Simulation summary

r²SCAN predicts that interstitial Ir in amorphous MgSiO3 (defect charge +1, energetically preferred site of each cell, arithmetic mean over cells) (remark: this method missed its lab check; a learned potential made the glass) has a nearest-neighbor distance of Ir of 1.94 Å.
GGA-PBEsol gives substitutional Ir on the Zr site at a prismatic ⟨a⟩ edge dislocation in hexagonal Zr (space group P63/mmc) (b = 1/3⟨11-20⟩, line direction [0001], slip plane (1-100), one defect per 10.2 Å of dislocation line) a shortest bond length of Ir at the dislocation core of 2.62 Å, a net charge of Ir at the dislocation core from Löwdin population analysis of 0.17 e, a lowest-energy site to core center distance of 1.6 Å and an excess Voronoi volume of its most stable site in the clean dislocation core of -4.2 %.
GGA-PBEsol predicts that Ir on Nb's site at the 1/2⟨111⟩ edge dislocation in Nb (space group Im-3m) (Burgers vector 1/2⟨111⟩, line along ⟨112⟩, glide plane (110), one defect per 8.0 Å of line) has a bulk value of the shortest Ir bond length of 2.79 Å and a Löwdin atomic charge on Ir (bulk) of 0.27 e.
r²SCAN gives an extra Ir atom in amorphous La2O3 (charge +1, mean over cells' lowest sites) (remark: this method missed its lab check; a learned potential made the glass) a nearest-neighbor distance of Ir of 1.98 Å.